First-principles data

[the study of doping limits (r2SCAN, against HSE06's band edges)] Ra4HfO6 [R-3c]: depth of the n-type pinning level below the bottom of the conduction band = 0.06 eV, p-type doping limit above the VBM = 0.52 eV
[HSE06, on the structure from r2SCAN, of the electrons alone, at long wavelengths] BaNd2NiO5 [Immm]: birefringence = 0.049, refractive index = 2.055
[HSE06 hybrid DFT] La7CrNb24O72 [P1]: theoretical bandgap = 3.57 eV
[the study of adsorption in HSE06 (starting from r2SCAN's structures)] tetragonal In2S3, (001) slab (remark: at this coverage): ΔE_H* (HSE06) = 0.84 eV
[r2SCAN+rVV10] Sr2Bi2S5 [P-3m1]: E_f = -1.32 eV/atom
[r2SCAN meta-GGA] Gd3InSi [I4/mcm]: density ρ = 7.63 g/cm3, energy relative to competing phases = 27 meV per atom, cohesive energy of the solid = 4.46 eV/atom, total density of states (TDOS) at E_F = 0.47 per eV per atom
[r2SCAN meta-GGA] GaTaO3 [C2/m]: E_f = -2.35 eV/atom
[r2SCAN meta-GGA] UPt8 [I4/mmm], (211) slab: E_vac − E_F = 4.68 eV
[r2SCAN meta-GGA] MgPt15 [Im-3m], no spin: V/N = 15.3 Å³/atom
[r2SCAN+rVV10] Zr2SiAsTe2 [P-4m2], (001) slab: surface formation energy = 0.20 J/m²
[r2SCAN meta-GGA] Zr4GeN2 [Cmcm], (131) slab: surface formation energy = 1.72 J/m²
[GGA-PBEsol] NiRhSb6 [C2/m]: net magnetic moment μ = 0.00 Bohr magnetons per atom
[r2SCAN+rVV10] Sr3Pt2 [R-3]: E_f = -0.77 eV/atom
[HSE06 hybrid DFT] CuHg2AlTe4 [I-42m]: theoretical bandgap = 0.92 eV
[r2SCAN meta-GGA] Ta2Mn3Si [P63/mmc]: density ρ = 11.39 g/cm3, energy relative to competing phases = -16 meV per atom, cohesive energy of the solid = 5.39 eV/atom, total density of states (TDOS) at E_F = 0.74 per eV per atom
[HSE06 hybrid DFT] SnO2 [P3221]: theoretical bandgap = 3.47 eV; vs experimental value: SnO2 (tetragonal): band gap = 3.6 eV (bulk value)
[r2SCAN+rVV10] HfTaSe4 [C2/m]: density ρ = 7.94 g/cm3, energy relative to competing phases = 43 meV per atom, cohesive energy of the solid = 5.49 eV/atom, total density of states (TDOS) at E_F = 0.34 per eV per atom
[r2SCAN+rVV10] La16VCu15Sb32 [I-42m]: bulk elastic modulus = 73 GPa
[r2SCAN meta-GGA] MgMnBi [P21/m]: shear modulus μ = 14 GPa, Young's modulus = 38 GPa
[the study of doping limits (r2SCAN+rVV10, against HSE06's band edges)] Zr2(CN2)N2 [P-3m1]: p-type doping limit above the VBM = 0.72 eV, depth of the n-type pinning level below the bottom of the conduction band = -0.09 eV
[r2SCAN meta-GGA] Ca4Bi2O [I4/mmm], (001) surface: VBM depth below vacuum = 3.72 eV
[r2SCAN meta-GGA] bixbyite-type Ta2N3: V/N = 11.6 Å³/atom
[r2SCAN+rVV10] tetragonal zircon BiVO4 [I41/amd]: electron effective mass for density of states calculations = 6.11 m₀, hole density-of-states effective mass = 1.59 m₀, minimum energy separation to the next conduction band for states near the CBM = 0.36 eV, smallest principal value of the conduction-band effective mass tensor = 0.55 m₀, maximum directional electron effective mass = 5.70 m₀, splitting between the spin-up and spin-down conduction band minima = 0.00 eV
[GGA-PBEsol] WFeP [Pnma]: V/N = 11.8 Å³/atom